crystal	symmetry	method	result
monoclinic sodium strontium tantalum phosphide Na₅SrTaP₄	Cc	r2SCAN shifted to the HSE06 gap	refractive index nb at 589 nm 2.95; refractive index at 589 nm for light polarized at 33° to a 2.98; refractive index (589 nm, 33° from c) 3.03
tetragonal cesium calcium magnesium antimonide Cs₂CaMgSb₂	P-4m2	r2SCAN+rVV10 shifted to the HSE06 gap	no(589 nm) 3.11; refractive index n in the crystallographic c direction at λ = 589 nm 3.03
orthorhombic Ag2 Ge1 S4 Sr1	Pmn2₁	r2SCAN+rVV10 shifted to the HSE06 gap	index of refraction along a at a wavelength of 589 nm 2.59; refractive index nb at 589 nm 2.47; refractive index n in the crystallographic c direction at λ = 589 nm 2.52
trigonal strontium calcium cadmium fluoride SrCaCdF₆	P-31c	r2SCAN shifted to the HSE06 gap	no(589 nm) 1.46; refractive index n in the crystallographic c direction at λ = 589 nm 1.43
rhombohedral gallium ruthenium fluoride GaRuF₆	R-3	r2SCAN shifted to the HSE06 gap	no(589 nm) 1.64; refractive index n in the crystallographic c direction at λ = 589 nm 1.65
MnP2S6	R3	r2SCAN+rVV10 shifted to the HSE06 gap	no(589 nm) 3.47; refractive index n in the crystallographic c direction at λ = 589 nm 2.79
BaHfN2	P4/nmm	r2SCAN shifted to the HSE06 gap	no(589 nm) 2.67; refractive index n in the crystallographic c direction at λ = 589 nm 2.74
rhombohedral gold tantalum fluoride AuTaF₆	R-3	r2SCAN shifted to the HSE06 gap with spin–orbit coupling	no(589 nm) 1.62; refractive index n in the crystallographic c direction at λ = 589 nm 1.68
monoclinic C₁₈H₄N₂O₄	P2₁/c	r2SCAN+rVV10 shifted to the HSE06 gap	refractive index (589 nm, 4° from c) 1.65; refractive index nb at 589 nm 2.17; 589 nm index of refraction with vibration direction approximately normal to (100) 2.43
tetragonal ordered Mg₀.₄Cd₀.₆Se	I-4m2	r2SCAN+rVV10 shifted to the HSE06 gap	no(589 nm) 2.51; refractive index n in the crystallographic c direction at λ = 589 nm 2.49
monoclinic lead platinum bromide PbPtBr₆	C2/c	r2SCAN+rVV10 shifted to the HSE06 gap	refractive index (589 nm, 26° from c) 2.64; refractive index nb at 589 nm 2.76; refractive index at 589 nm for light polarized at 28° to a 2.78
tetragonal Mg-Ti-Ni-Bi compound MgTiNi₂Bi₂	I-42d	r2SCAN shifted to the HSE06 gap with spin–orbit coupling	no(589 nm) 4.07; refractive index n in the crystallographic c direction at λ = 589 nm 4.24
C16H13N3O4	P-1	r2SCAN+rVV10 shifted to the HSE06 gap	refractive index at 589 nm for light polarized at 32° to a 1.71; index of refraction at 589 nm almost perpendicular to the ab-plane 1.79; refractive index at 589 nm for light polarized at 47° to b 2.11
rhombohedral cesium uranium plutonium oxide Cs₂U₃PuO₁₂	R-3m	r2SCAN shifted to the HSE06 gap	no(589 nm) 1.99; refractive index n in the crystallographic c direction at λ = 589 nm 2.05
monoclinic C₉H₁₄N₂O₇	P2₁	r2SCAN+rVV10 shifted to the HSE06 gap	refractive index nb at 589 nm 1.53; refractive index at 589 nm for light polarized at 13° to a 1.67; refractive index (589 nm, 15° from c) 1.80
tetragonal F5 O1 Tl2 U1	I4mm	r2SCAN+rVV10 shifted to the HSE06 gap	no(589 nm) 1.76; refractive index n in the crystallographic c direction at λ = 589 nm 1.83
triclinic C₁₀H₁₆MoN₆	P-1	r2SCAN+rVV10 shifted to the HSE06 gap	index of refraction at 589 nm for light polarized almost perpendicular to the ac-plane 1.79; refractive index (589 nm, 35° from c) 1.89; refractive index at 589 nm for light polarized at 19° to a 2.63
tetragonal Ba1 F1 Se2 Y1	P4/mmm	r2SCAN+rVV10 shifted to the HSE06 gap	no(589 nm) 2.49; refractive index n in the crystallographic c direction at λ = 589 nm 2.14
monoclinic lithium cobalt fluoride LiCoF₄	P2₁/c	r2SCAN+U shifted to the HSE06 gap	refractive index (589 nm, 3° from c) 1.57; refractive index nb at 589 nm 1.60; 589 nm index of refraction with vibration direction approximately normal to (100) 1.70
RbK2AgF4	Cmcm	r2SCAN shifted to the HSE06 gap	index of refraction along a at a wavelength of 589 nm 1.48; refractive index nb at 589 nm 1.48; refractive index n in the crystallographic c direction at λ = 589 nm 1.47
monoclinic strontium titanium oxide Sr₂Ti₁₃O₂₂	C2	r2SCAN+U shifted to the HSE06 gap	refractive index (589 nm, 26° from c) 2.80; refractive index nb at 589 nm 3.35; refractive index at 589 nm for light polarized at 26° to a 3.37
monoclinic V₃O₇ (trivanadium heptaoxide)	P2₁	r2SCAN+U shifted to the HSE06 gap	refractive index nb at 589 nm 2.69; refractive index at 589 nm for light polarized at 48° to a 3.02; refractive index (589 nm, 19° from c) 3.32
CHCl3	Pnma	r2SCAN+rVV10 shifted to the HSE06 gap	index of refraction along a at a wavelength of 589 nm 1.61; refractive index nb at 589 nm 1.77; refractive index n in the crystallographic c direction at λ = 589 nm 1.77
LaAcAs2	R-3m	r2SCAN+rVV10 shifted to the HSE06 gap	no(589 nm) 3.23; refractive index n in the crystallographic c direction at λ = 589 nm 3.22